Task: estimate the TASK result for N on O's site with added H near the interface of amorphous Al2O3 on ZnO(11-20) (2.3 Å into the ZnO from interface 1) (remark: one site in one model; shallow levels aren't counted; the passivant doesn't stay bonded at the defect).
Answer: most stable defect charge state with the Fermi energy at the valence-band maximum of ZnO 1 e and q (E<sub>F</sub> at ZnO CBM) 0.00 e